First-principles data

| Compound | Space group | Case | Theory | Remark | Energy of substitution [eV] |
|---|---|---|---|---|---|
| TaTi₂ZrN₄ | P2/m, monoclinic | substitutional C impurity at the N site (next to 2 Ta, 3 Ti and 1 Zr), on 1 of 16 sublattice sites | PBEsol | - | 1.3 |
| Ni₅Fe₃Mn₄ | Cm, monoclinic | substitutional Pd impurity at the Ni site (site 5 of 5), on 1 of 15 sublattice sites | r²SCAN+rVV10 | not the ground state; doubtful: it includes the strain energy of another functional's geometry | 0.0 |
| Ti2Pd3In | P-3m1 | Zn substituting for Pd (next to 1 In, 6 Pd and 7 Ti), 1 in 18 | BEEF-vdW | - | 0.4 |
| Pt2BiSe3 | R-3m | Pb substituting for Bi, 1 in 4 | r²SCAN+D3(BJ) | - | -0.5 |
| InMg₂SrGe | I4mm, tetragonal | substitutional Au impurity at the Mg site, on 1 of 10 sublattice sites | PBEsol | - | -0.4 |
| WTa₂N₃ | P3, trigonal | substitutional Ti impurity at the W site, on 1 of 6 sublattice sites | r²SCAN | - | -4.7 |
| CrB-type NbB | - | substitutional Zn impurity at the Nb site, on 1 of 14 sublattice sites | HSE06 | doubtful: it includes the strain energy of another functional's geometry | 3.5 |
| Ga₂PdPtCa | I-4m2, tetragonal | substitutional Al impurity at the Ga site, on 1 of 10 sublattice sites | PET-MAD-S 1.6 (machine-learned potential) | - | -0.1 |
| Co₈RhS₈ | I4/mmm, tetragonal | substitutional Zn impurity at the Co site, on 1 of 16 sublattice sites | r²SCAN | - | 0.8 |
| HfWSi | Pnma | Ni substituting for Si, 1 in 8 | N12 | doubtful: it includes the strain energy of another functional's geometry | 1.8 |
| AlSc₃O | Pm-3m, cubic | substitutional Ge impurity at the Al site, on 1 of 8 sublattice sites | HSE06 | - | -0.1 |
| Ti₅Ge₂Bi | Fmmm, orthorhombic | substitutional As impurity at the Ge site, on 1 of 8 sublattice sites | MACE-MPA-0 (machine-learned potential) | - | -0.6 |
| Co₂AsTe₂ | - | substitutional Al impurity at the As site in a sheet, on 1 of 7 sublattice sites | r²SCAN+SOC | doubtful: it includes the strain energy of another functional's geometry | 0.5 |
| Cu₃Ag₂Pt | Pmmm, orthorhombic | substitutional Li impurity at the Ag site, on 1 of 12 sublattice sites | r²SCAN | - | -0.9 |
| InAu₅ | P4/mmm, tetragonal | substitutional Ag impurity at the Au site (next to 9 Au and 1 In), on 1 of 20 sublattice sites | r²SCAN | - | -0.1 |
| A15 Nb₃Si | - | substitutional As impurity at the Si site, on 1 of 8 sublattice sites | SevenNet-l3i5 (machine-learned potential) | - | 0.0 |
| InTe | Fm-3m, cubic | substitutional Ir impurity at the In site, on 1 of 16 sublattice sites | r²SCAN | doubtful | 0.9 |
| Al₂ZnNiIr₂Zr₃ | Cm, monoclinic | substitutional Ti impurity at the Zr site (site 1 of 2), on 1 of 9 sublattice sites | PBEsol | - | 0.4 |
| Nb2Ge | I4/mcm | Hf substituting for Nb, 1 in 16 | rev-vdW-DF2 | doubtful: it includes the strain energy of another functional's geometry | -0.5 |
| NaBa2Ta3O9 | P-3m1 | N substituting for O (4-fold site), 1 in 18 | HSE06 | - | 2.3 |
| Al4P3As | P3m1 | Sb substituting for As, 1 in 4 | HSE06 | doubtful: it includes the strain energy of another functional's geometry | 1.3 |
| Al₈Ag₃Y₃ | C2/m, monoclinic | substitutional Zn impurity at the Al site (5-fold site), on 1 of 16 sublattice sites | HSE06 | - | -0.1 |
| Ag2HgGeSTe3 | Cm | P substituting for S, 1 in 4 | PBEsol | - | 0.9 |
| AgCuHgGeTe4 | I-4 | In substituting for Ge, 1 in 4 | optPBE-vdW | - | -0.5 |
| Al₇Co | P2/m, monoclinic | substitutional Cu impurity at the Al site (site 2 of 5), on 1 of 28 sublattice sites | LDA | doubtful: it includes the strain energy of another functional's geometry | -0.2 |
| Hf₂Ge | I4/mcm, tetragonal | substitutional vanadium impurity at the Ge site, on 1 of 8 sublattice sites | r²SCAN | - | 3.3 |
| MnMg₂CaSe₄ | Fmmm, orthorhombic | substitutional Bi impurity at the Se site (next to 1 Ca, 4 Mg and 1 Mn), on 1 of 16 sublattice sites | SCAN+rVV10 | doubtful: it includes the strain energy of another functional's geometry | 3.6 |
| ordered Mg₀.₂₅Zn₀.₇₅S₀.₈₇₅Se₀.₁₂₅ | Pm, monoclinic | substitutional P impurity at the S site (site 1 of 7), on 1 of 14 sublattice sites | PET-OMat-S (machine-learned potential) | - | 2.2 |
| Ga₄In₃PAs₆ | Cm, monoclinic | substitutional Si impurity at the Ga site (site 3 of 4), on 1 of 12 sublattice sites | r²SCAN | doubtful | 1.5 |
| Cr3Si-type AlNb₃ | - | substitutional Sc impurity at the Nb site, on 1 of 24 sublattice sites | PBEsol | - | 0.2 |
| PdNbSi | Pnma, orthorhombic | substitutional Co impurity at the Pd site, on 1 of 8 sublattice sites | PBEsol | - | 0.1 |
| ordered Cd₀.₂₅Hg₀.₅Zn₀.₂₅S | I-42m, tetragonal | substitutional Cu impurity at the Zn site, on 1 of 4 sublattice sites | SG4 | - | 1.5 |